Within r2SCAN, the (211) SnTi3 surface (space group Pm-3m) is found to have a work function of 3.92 eV. GaIrTi6 (space group Pm-3) was studied in the RPA on formation and cohesion (on r2SCAN's orbitals) (remark: from hcp Ti), where its formation energy by the RPA equals -0.37 eV per atom. Within derived from the RPA on the volume (on r2SCAN's orbitals), ScNiH3 (space group Cmcm) is found to have a density by the RPA of 4.47 g/cm³. Within r2SCAN+U, V2TiO4 (space group Fd-3m) is found to have a bulk modulus of 181 GPa.